Formula  Space group  System  Method  Remark  ΔE_sub [eV]
LaIrSiN  P4/nmm  lead substitutional on iridium, 1 in 8  PBEsol  -  4.65
ZrB2 (zirconium diboride)  P-3m1  palladium substitutional on zirconium, 1 in 18  HSE06  -  5.48
beta-indium monoselenide  -  tellurium substitutional on indium, 1 in 16  r2SCAN+D3(BJ)  -  2.57
TaPt3Se8  P-3m1  S substituting for Se (site 2 of 4), 1 in 24  PET-OMat-S (machine-learned potential)  doubtful: it includes the strain energy of another functional's geometry  0.06
Pt2CuAl3  P-4m2  germanium substitutional on aluminum (next to 4 Pt), 1 in 12  optPBE-vdW  doubtful: it includes the strain energy of another functional's geometry  0.97
chalcopyrite CuInSe2  I-42d  Sb substituting for In, 1 in 8  r2SCAN+D3(BJ)  doubtful: it includes the strain energy of another functional's geometry  2.13
BaTiBi3  P63/mmc  rubidium substitutional on barium, 1 in 6  PBEsol  -  1.52
RuAl2  I4/mmm  sodium substitutional on ruthenium, 1 in 9  r2SCAN  -  4.52
Ru3PtGa4  R-3m  silicon substitutional on gallium (14-fold site), 1 in 16  GAM  doubtful: it includes the strain energy of another functional's geometry  -1.09
rhombohedral perovskite potassium niobate  -  scandium substitutional on niobium, 1 in 7  r2SCAN  -  3.02
cubic Laves phase YCo2  -  lutetium substitutional on yttrium, 1 in 8  SevenNet-l3i5 (machine-learned potential)  -  -0.30
germanium-III  -  substitutional nickel dopant (site 1 of 2), 1 in 48  LDA  doubtful: it includes the strain energy of another functional's geometry  1.35
Pt2Cu5Ge  Pbam  silver substitutional on platinum, 1 in 8  PET-OMAD-S (machine-learned potential)  -  1.15
SrCoRuGe2  I-4m2  Ir substituting for Co, 1 in 5  r2SCAN+rVV10  -  -1.05
Co4PdSe8  I-4m2  Fe substituting for Co, 1 in 8  r2SCAN  -  0.20
Ti3NbRu3Co  Amm2  aluminum substitutional on cobalt, 1 in 4  PBEsol  -  0.11
Co2Pd3Ni3  Cm  Pt substituting for Pd (next to 2 Co, 5 Ni and 5 Pd), 1 in 9  vdW-DF2  doubtful: it includes the strain energy of another functional's geometry  -0.20
CsPdF6  R-3m  Ir substituting for Pd, 1 in 8  PBEsol  -  -3.47
Sr8AuP5  I-4  arsenic substitutional on phosphorus (site 2 of 2), 1 in 10  r2SCAN  -  -0.18
BaSr3Sb2O  I4mm  nitrogen substitutional on oxygen, 1 in 5  r2SCAN+D3(BJ)  -  5.10
Ga3Al2P2As3  Cm  silicon substitutional on aluminum (site 2 of 2), 1 in 6  r2SCAN+rVV10  -  2.13
LiBa5Nb4O15  R-3m  nitrogen substitutional on oxygen (site 1 of 3), 1 in 15  PBEsol  -  2.92
wolframite-type scandium tantalate  -  lutetium substitutional on tantalum, 1 in 4  r2SCAN+rVV10  -  4.40
Ir2Ga  P2/m  cobalt substitutional on iridium (next to 6 Ga and 7 Ir), 1 in 16  r2SCAN+rVV10  -  0.52